{"compound": "Y3AsS2", "space_group": "P-3m1", "method": "GGA-PBEsol", "density of states within about 0.2 eV of the Fermi level [states/eV per atom]": 0.365}